DFT results

* In6PAs5 (space group No. 156): DFT (PBEsol) formation energy -0.2 eV per atom
* MgFeF6 (space group R-3): r2SCAN+rVV10 formation energy -2.8 eV per atom
* GaAl4N2As3 (space group I-4m2): PET-OMat-S (machine-learned potential) formation energy -0.5 eV per atom
* Sc2Te (space group No. 194): r2SCAN+rVV10 formation energy -0.7 eV per atom
* Rb2CdO2 (space group No. 139): DFT (PBEsol) formation energy -1.1 eV per atom
* CaYPtGa (space group No. 38): hybrid DFT (HSE06) formation energy -0.9 eV per atom
* TiNi2 (space group No. 227): hybrid DFT (HSE06) formation energy -0.2 eV per atom
* InGa3As2Sb2 (space group No. 38): hybrid DFT (HSE06) formation energy -0.3 eV per atom
* RuRh3 (space group No. 47): DFT (PBEsol) formation energy 0.0 eV per atom
* Mn3Ir (space group No. 221): GAM formation energy -0.1 eV per atom
* ZrAuAl (space group No. 187): hybrid DFT (HSE06) formation energy -0.7 eV per atom
* NbSiBi (space group No. 129): MS1 formation energy -0.2 eV per atom